DFT results

formula & space group & case & method & remark & result \\
\hline
Zn₁₅Ge₁₇O₄₈ & R3 & spin-restricted & r2SCANh & - & calculated density 6.26 g/cm³ \\
HfZr₃C₄ & Pm-3m & arsenic dissolved at low concentration & DFT-r2SCAN & - & enthalpy of solution of As 0.06 eV; As dissolution enthalpy under solute-saturated conditions 2.01 eV; volume change per As solute atom 14.1 Å³ \\
Na3SmCl6 & R3 & - & DFT-r2SCAN & 4f moments left out & total magnetic moment per atom 0.00 μB/atom \\
SnSb₂Te₄ & R-3m & - & HSE06+D3 & - & computed bandgap 0.22 eV \\